First-principles data

| compound | symmetry | system | measured | functional | electron effective mass [electron masses] |
|---|---|---|---|---|---|
| cubic BeTe (beryllium telluride) | F-43m | - | - | r2SCAN, without spin-orbit coupling | 0.38 |
| CuSiPS | R3m | - | - | HSE06 with spin-orbit coupling where it matters, over all directions | 0.34 |
| monoclinic HgSb₂S₄ | C2/m | carriers: electrons | - | HSE06 with spin-orbit coupling where it matters | 0.41 |
| orthorhombic NiO₂ (nickel dioxide) | Pnma | - | - | r2SCAN+U+rVV10, without spin-orbit coupling, over all directions | 1.02 |
| BeGaAsTe | Pmn21 | - | - | HSE06 with spin-orbit coupling where it matters, over all directions | 0.35 |
| olivine-type Ca₂GeS₄ | - | - | - | r2SCAN+rVV10, without spin-orbit coupling, over all directions | 1.11 |
| ZnGaON | P3m1 | - | - | HSE06 with spin-orbit coupling where it matters, over all directions | 0.23 |
| Cs2Zn3Se4 | Ibam | - | - | r2SCAN | 0.23 |
| tetragonal CuAlSi₂P₄ | I-4 | - | - | HSE06 with spin-orbit coupling where it matters, over all directions | 0.38 |
| Al2OSe2 | P-3m1 | - | - | r2SCAN | 0.27 |
| CuGa2AsS2 | I-4m2 | - | - | HSE06 with spin-orbit coupling where it matters, over all directions | 0.17 |
| willemite-II silicon nitride | - | - | Si3N4 (amorphous): electron mass 0.5 m_e (film, approximate value) | HSE06 with spin-orbit coupling where it matters, over all directions | 0.67 |